Calculated properties

Compound, System, Functional, Remark, Result
"TiO₂(101) (anatase, clean surface)", "surface Ti atom (bonded to 5 O, and to N of the adsorbate; 0.7 Å below the adsorbate-free surface's top heavy atom; one of 2 alike) beside intact adsorbed SiMe2(NMe2)2, adsorption density 0.86 nm⁻²", PBEsol ΔSCF on r2SCAN+rVV10 geometries, "its lab check passed, but had no case like this; less sure, as electrons probably drifted into a level that the hole pulls down; less sure for a transition metal in a compound", core-level Ti 2p3/2 binding-energy shift (relative to the substrate's own line) -0.10 eV
pristine TiN(100), "surface Ti atom (bonded to 5 N, and to Cl of the adsorbate; 0.1 Å below the adsorbate-free surface's top heavy atom; one of 2 alike) beside intact adsorbed HfCp2Cl2, adsorption density 0.86 nm⁻²", r2SCAN ΔSCF on r2SCAN+rVV10 geometries, "its lab check passed, but had no case like this", core-level Ti 2p3/2 binding-energy shift (relative to the substrate's own line) 0.16 eV; initial-state part of the Ti 2p3/2 shift (relative to the substrate's own line) 0.26 eV; final-state (screening) part of the Ti 2p3/2 shift (relative to the substrate's own line) -0.10 eV